Crystal; Symmetry; Functional; Reflectance (450 nm) [%]; Reflectance (550 nm) [%]; Reflectance (633 nm) [%]; Reflectance (650 nm) [%]
Ir5La2Si4; Fmmm; r2SCAN; 42; 48; 51; 53
In2Rh2Ba; C2/m; r2SCAN; 56; 56; 57; 57
Al4RuMg; Pmma; r2SCAN; 57; 59; 57; 56
Zn2Ti4CN; P-3m1; r2SCAN; 48; 43; 46; 48
Pd5La3; Cmcm; r2SCAN; 47; 46; 46; 46
Al2AgZr2; P4/mbm; r2SCAN; 52; 54; 54; 54
Sn3Pd4YBa2; P-4m2; r2SCAN; 41; 46; 50; 53
SnAu2Rb2; C2/c; r2SCAN; 50; 47; 46; 46